{"formula": "monoclinic NbErO4", "xc": "DFT-HSE06", "density [g/cc]": 7.50, "energy relative to competing phases [meV atom⁻¹]": -97}
{"formula": "ThNbO4F", "sg": "Pnma", "xc": "DFT-r2SCAN", "density [g/cc]": 5.73, "energy relative to competing phases [meV atom⁻¹]": 78, "atomisation energy per atom [eV atom⁻¹]": 7.03}
{"formula": "NbVO4H", "sg": "Cc", "xc": "r²SCAN+rVV10", "density [g/cc]": 4.98, "atomisation energy per atom [eV atom⁻¹]": 6.04}
{"formula": "La2Pd3Ge5", "sg": "Ibam", "xc": "DFT-r2SCAN", "density [g/cc]": 8.15, "energy relative to competing phases [meV atom⁻¹]": -24, "atomisation energy per atom [eV atom⁻¹]": 4.78, "total density of states (TDOS) at EF [per eV per atom]": 0.36}
{"formula": "MnO2H", "sg": "Pmn21", "xc": "r²SCAN+rVV10", "density [g/cc]": 4.26, "energy relative to competing phases [meV atom⁻¹]": 22, "atomisation energy per atom [eV atom⁻¹]": 4.61, "observed": "MnO2H (phase not stated): density = 4.3 g/cm³"}
{"formula": "Ca3AgRuO6", "sg": "C2/c", "xc": "DFT-r2SCAN", "density [g/cc]": 4.92, "energy relative to competing phases [meV atom⁻¹]": 74, "atomisation energy per atom [eV atom⁻¹]": 5.10}
{"formula": "TlCa3", "sg": "Fm-3m", "xc": "DFT-r2SCAN", "density [g/cc]": 4.13, "energy relative to competing phases [meV atom⁻¹]": 150, "atomisation energy per atom [eV atom⁻¹]": 2.29, "total density of states (TDOS) at EF [per eV per atom]": 0.79}
{"formula": "MnCoP2O7", "sg": "C2", "xc": "DFT-r2SCAN", "density [g/cc]": 3.93, "energy relative to competing phases [meV atom⁻¹]": -3, "atomisation energy per atom [eV atom⁻¹]": 5.31}
{"formula": "bromargyrite (AgBr)", "xc": "r²SCAN+rVV10", "density [g/cc]": 6.61, "energy relative to competing phases [meV atom⁻¹]": -144, "atomisation energy per atom [eV atom⁻¹]": 2.76, "observed": "density = 6.473 g/cm³ (bromyrite, 298 K), cohesive energy = 2.5745 eV per atom (enthalpy of atomisation at 298.15 K)"}
{"formula": "SnNi2Zr2", "sg": "P4/mbm", "xc": "DFT-PBE", "density [g/cc]": 8.00, "energy relative to competing phases [meV atom⁻¹]": 23, "atomisation energy per atom [eV atom⁻¹]": 5.60, "total density of states (TDOS) at EF [per eV per atom]": 0.54}
{"formula": "KTiH5", "sg": "P4/n", "xc": "DFT-PBE", "density [g/cc]": 2.30, "energy relative to competing phases [meV atom⁻¹]": 67, "atomisation energy per atom [eV atom⁻¹]": 2.70}
{"formula": "Bi2GaK2Rb", "sg": "Ibam", "xc": "r²SCAN+rVV10", "density [g/cc]": 4.40, "energy relative to competing phases [meV atom⁻¹]": 33, "atomisation energy per atom [eV atom⁻¹]": 2.23}
{"formula": "LuRb3Cl6", "sg": "P21/c", "xc": "r²SCAN+rVV10", "density [g/cc]": 3.30, "atomisation energy per atom [eV atom⁻¹]": 3.98}
{"formula": "OsReU", "sg": "Cmcm", "xc": "DFT-r2SCAN", "density [g/cc]": 18.76, "atomisation energy per atom [eV atom⁻¹]": 7.16, "total density of states (TDOS) at EF [per eV per atom]": 1.22}
{"formula": "CoLi6Cl8 Suzuki phase", "xc": "r²SCAN+U", "density [g/cc]": 2.38, "energy relative to competing phases [meV atom⁻¹]": 0}
{"formula": "SnRu2Np2", "sg": "P4/mbm", "xc": "DFT-r2SCAN", "density [g/cc]": 12.83, "energy relative to competing phases [meV atom⁻¹]": 6, "atomisation energy per atom [eV atom⁻¹]": 5.30, "total density of states (TDOS) at EF [per eV per atom]": 0.98}